Simulation summary

When the (1 5 0) surface of Ni2As (space group Cmc2_1) (non-spin-polarized) is calculated with r²SCAN, the surface energy per unit area is 1.2 J m⁻².
We ran r²SCAN on CsSc10Te12 (space group P-3) and found that its shear modulus μ is 30 GPa and its Young's modulus E is 76 GPa.
We ran r²SCAN on Ho2Rh12As7 (space group P-3) and found that its density is 10.55 g/cc, its formation energy with respect to competing phases is 9 meV/atom and its density of states at the Fermi level is 0.66 per eV per atom.
We ran r2SCAN+U+rVV10 on the (12-32) surface of cupric nitrate (space group R-3) (remark: may be polar) and found that its surface energy per unit area is 0.4 J m⁻².
We ran an optimally tuned hybrid (PBE-based, with a spin-orbit correction) on LiCuTe (space group F-43m) and found that its calculated lowest direct band gap minus fundamental band gap from the optimally tuned hybrid is 0.00 eV.
We ran r²SCAN on disodium dimolybdate (space group C2/m) and found that its net spin moment is 0.0 μB per atom.
When lanthanum yttriate (space group C2/m) is calculated with GGA-PBEsol, the formation enthalpy is -3.5 eV/atom.
We ran r2SCAN+rVV10 on Sr5Bi3 (space group P6_3/mcm) (face: (0 0 1)) and found that its area-weighted mean surface energy from the Wulff construction is 0.67 J m⁻², its Wulff area ratio A_{hkl}/A_total for the dominant form is 27 %, its flatness of the Wulff polyhedron is 1.14, its elongation of the equilibrium crystal shape is 1, its Wulff shape sphericity Ψ is 0.97 and its ΔE_f (5 nm particle) is -0.899 eV/atom.